DFT results

NaPr(SeO4)2 in #2; r²SCAN shifted to the HSE06 gap; 589 nm refractive index for polarization 21° off the c-axis: 1.73; refractive index at 589 nm in a direction 7° from the b axis: 1.73; principal refractive index at 589 nm (15° from a): 1.79
InAlF4 in #15; r²SCAN+SOC; r2SCAN band gap with spin-orbit coupling: 2.77 eV
C7H9NO in #7; r²SCAN+rVV10; stiffness coefficient c46: -2.6 GPa
Ca3La2Ru2 in C2/m; r2SCAN; partial DOS of Ca 3d states at EF per eV and Ca atom: 0.40; partial DOS of La 5d states at EF per eV and La atom: 0.53; partial DOS of La 4f states at EF per eV and La atom: 0.041; partial DOS of Ru 4d states at EF per eV and Ru atom: 0.43
Sc7Mg2 in #162; r2SCAN; plasma energy ħω_p: 1.80 eV; vF,rms: 1.82 ×10⁵ m/s; ρ0 × λ: 32.3 ×10⁻¹⁶ Ω m²; min. plasma freq.: 1.45 eV; maximum plasma energy ħω_p: 1.95 eV; ρ × λ (best axis): 28.9 ×10⁻¹⁶ Ω m²
Mg3Pt12Sn in P4/mmm; r2SCAN; tin electric field gradient (Vzz): 2.37 ×10²¹ V/m²; electric field gradient asymmetry η at the tin nucleus: 0.00
Cs2Rb3InBr6 in #12; r²SCAN+rVV10; occupation n_5p per Cs atom: 6.0; Cs 5p-band center vs. VBM (occupied states): -7.28 eV; occupation n_4p per Rb atom: 6.0; Rb 4p-band center vs. VBM (occupied states): -9.80 eV; occupation n_5s per In atom: 1.9; In 5s-band center vs. VBM (occupied states): -2.15 eV
Bi4Sb2S9 in #15, 121Sb nuclear gamma resonance (NGR) spectrum; r²SCAN+rVV10; isomer shift (IS) at the Sb site relative to InSb: -6.30 mm/s; signed quadrupole coupling constant (QCC) of Sb: 7.67 mm/s; antimony electric field gradient (Vzz): -17.5 ×10²¹ V/m²; electric field gradient asymmetry η at the antimony nucleus: 0.30
NaLi2YBi2 in P-3m1; HSE06; calculated min. direct gap: 1.00 eV; calculated E_gap with SO coupling: 0.00 eV
Ti2AsSe2 in #166; r²SCAN+rVV10; mean Bader atomic volume of titanium: 9.9 Å³; mean Bader atomic volume of arsenic: 23.6 Å³; mean Bader atomic volume of selenium: 28.5 Å³
Y5P4Te in #71; r2SCAN (remark: metallic, and in good metals electrons carry most of the heat); ratio of bulk modulus to shear modulus: 1.44; longitudinal speed of sound: 5.84 km s⁻¹; shear-wave speed cs: 3.51 km s⁻¹; Debye sound velocity vD: 3.88 km s⁻¹; Debye characteristic temperature: 400 K; κ_min: 0.86 W m-1 K-1
Fr2CaAt4 in I4/mmm; r²SCAN+rVV10; dNN(Ca–At): 3.11 Å; dNN(Fr–At): 3.92 Å